First-principles data

Task: estimate the r2SCAN+D3(BJ) result for Al<sub>4</sub>PAs<sub>3</sub> (Pmm2) ((001) biaxial strain, ε = +2%).
Answer: m<sub>h</sub>* (harmonic average over directions) 0.293 m_0, elastic strain energy 6.500 meV/atom and ⟨σ<sub>∥</sub>⟩ (tension positive) 2.349 GPa

Q: What does PBE give for MgMn3V4O12 (Im-3)?
A: The net magnetization is 0.95 μB per atom.